Simulation summary

KPb2ScCl8 (P2/m) / r2SCAN + spin-orbit coupling / valence spin splitting: 0.00 meV / valence spin splitting coefficient α: 0.00 eV Å / conduction spin splitting: 0.00 meV / conduction spin splitting coefficient α: 0.00 eV Å
C15H9F5N2O2 (P-1) / r2SCAN+rVV10 / mean electron mass: 9.50 m_e
Ni3PdTe8 (C2/m) / r2SCAN+rVV10 / plasma frequency: 4.24 eV / rms Fermi velocity: 5.67 ×10⁵ m/s / resistivity times mean free path: 16.3 ×10⁻¹⁶ Ω m² / lowest plasma frequency: 3.75 eV / highest plasma frequency: 4.47 eV / resistivity times mean free path along best axis: 15.0 ×10⁻¹⁶ Ω m²
La4SnSb2Te (I-4m2) / r2SCAN+rVV10 / resistivity times mean free path along worst axis: 104 ×10⁻¹⁶ Ω m²